{"compound": "NaLi2AlF6", "space_group": "R3, No. 146", "method": "r2SCAN", "number of electrons in occupied 3p states per Al atom": 0.5, "aluminum 3p band centre (filled states only, valence band top at zero) [eV]": -2.67, "number of electrons in occupied 2p states per F atom": 5.7, "fluorine 2p band centre (filled states only, valence band top at zero) [eV]": -1.33}